First-principles data

1. La2SiO5 (P21/c), Ca substituting for La (8-fold site), 1 in 8: HSE06 energy of substitution 4.41 eV
2. tetragonal AgHg₂InTe₄ (I-42m), Bi on the Te site, 1 in 16: BLYP (remark: doubtful: it includes the strain energy of another functional's geometry) energy of substitution 1.00 eV
3. ZrSe3 (P21/m), Si substituting for Se (site 2 of 3), 1 in 24: PET-OMat-S (machine-learned potential) (remark: doubtful: it includes the strain energy of another functional's geometry) energy of substitution 1.67 eV
4. Ta2Si (I4/mcm), In substituting for Si, 1 in 8: PET-OMat-S (machine-learned potential) energy of substitution 3.44 eV
5. rhombohedral Mg₃Ni₅O₈ (R-3m), Pt on the Ni site (site 1 of 3), 1 in 10: r2SCAN (remark: not the ground state) energy of substitution 3.61 eV
6. L12 Fe3Pt (Pm-3m), Cd substituting for Pt, 1 in 8: HSE06 (remark: doubtful: the cells may be in different spin or electronic states, so their differences needn't come from the stated change) energy of substitution 0.66 eV
7. orthorhombic Pt₅NiAs (Pmmm), Sn on the As site, 1 in 4: r2SCAN (remark: doubtful: the run may have ended in a false, metastable or unconverged electronic or spin state) energy of substitution -0.25 eV
8. monoclinic V₅Mn₆Ga (C2/m), Cr on the vanadium site (site 2 of 3), 1 in 10: PBEsol (remark: doubtful: it relaxed to a cell whose proportions differ from the given one's by over 8%) energy of substitution 0.56 eV